Calculated properties

Calculations on NpAsSe (P4/nmm) with hybrid DFT (HSE06) yield an electronic DOS in a window of about ±0.2 eV centered on the Fermi energy of 0.295 states/eV per atom, a spin polarisation in the vicinity of the Fermi level of 41.81 % and a largest local magnetic moment (spin contribution) of 3.583 μB. With DFT (r2SCAN), we obtain for TiNi5Cu2 (I4/mmm) (+0.8% biaxial strain in the (001) plane) (remark: doubtful: the average over energy may be far from the value at the Fermi level itself, and can even change the other way) an electronic DOS in a window of about ±0.2 eV centered on the Fermi energy of 0.672 states/eV per atom. Calculations on molybdenum selenide (Mo4Se3) (R-3m, no. 166) with rSCAN yield an electronic DOS in a window of about ±0.2 eV centered on the Fermi energy of 0.500 states/eV per atom. With DFT (r2SCAN), we obtain for Hf2IrGe2 (P4/mbm) an electronic DOS in a window of about ±0.2 eV centered on the Fermi energy of 0.414 states/eV per atom. With SOGGA, we obtain for hafnium titanium germanide (Hf2Ti2Ge3) (C2/m, no. 12) an electronic DOS in a window of about ±0.2 eV centered on the Fermi energy of 0.528 states/eV per atom. With DFT (r2SCAN), we obtain for the In-Ag-Sn compound In2Ag2Sn3 (I4/mmm, no. 139) an electronic DOS in a window of about ±0.2 eV centered on the Fermi energy of 0.394 states/eV per atom. Calculations on the Ni-Ag-Cu-Al compound NiAgCuAl (Pmmm, no. 47) ((001) biaxial strain, ε = +2%) with LAK yield an electronic DOS in a window of about ±0.2 eV centered on the Fermi energy of 0.417 states/eV per atom and a ⟨v_F⟩ of 6.033 10⁵ m/s. Calculations on the U-Cu-In compound U2Cu2In (P4/mbm, no. 127) with hybrid DFT (HSE06) (remark: not the ground state) yield an electronic DOS in a window of about ±0.2 eV centered on the Fermi energy of 0.377 states/eV per atom, a spin polarisation in the vicinity of the Fermi level of 43.92 % and a largest local magnetic moment (spin contribution) of 2.536 μB. With DFT (PBEsol), we obtain for the Ag-In compound Ag8In (I4/mmm, no. 139) (remark: doubtful) an electronic DOS in a window of about ±0.2 eV centered on the Fermi energy of 0.299 states/eV per atom. With LAK, we obtain for hafnium niobium tungsten carbide (Hf2NbWC4) (C2/m, no. 12) an electronic DOS in a window of about ±0.2 eV centered on the Fermi energy of 0.304 states/eV per atom. Calculations on titanium carbide (Ti6C) (P-31m, no. 162) with MS2 yield an electronic DOS in a window of about ±0.2 eV centered on the Fermi energy of 0.711 states/eV per atom. Calculations on LaAuCu2 (Cmcm) with optB88-vdW yield an electronic DOS in a window of about ±0.2 eV centered on the Fermi energy of 0.535 states/eV per atom. With r2SCAN+D3(BJ), we obtain for chromium iridium telluride (CrIrTe) (Cmcm, no. 63) (at 4 gigapascals) an electronic DOS in a window of about ±0.2 eV centered on the Fermi energy of 0.366 states/eV per atom, a Voigt–Reuss–Hill shear modulus of 70.43 GPa, an E_Hill of 168.9 GPa and a Hill-averaged Poisson ratio of 0.199. With DFT-LDA, we obtain for TiTaO4 (I-4m2) (+1.6% biaxial strain in the (001) plane) an electronic DOS in a window of about ±0.2 eV centered on the Fermi energy of 0.754 states/eV per atom, a spin polarisation in the vicinity of the Fermi level of 77.88 % and a largest local magnetic moment (spin contribution) of 0.513 μB. With DFT (r2SCAN), we obtain for HfZrTiRuN4 (P2/m) (+3% biaxial strain in the (001) plane) an electronic DOS in a window of about ±0.2 eV centered on the Fermi energy of 0.736 states/eV per atom, a strain energy of 23.39 meV/atom and an average in-plane stress (σ_xx + σ_yy)/2 (tensile > 0) of 11.56 GPa. With DFT (r2SCAN), we obtain for hafnium palladium nickel silicide (HfPdNi2Si4) (Pm, no. 6) an electronic DOS in a window of about ±0.2 eV centered on the Fermi energy of 0.415 states/eV per atom.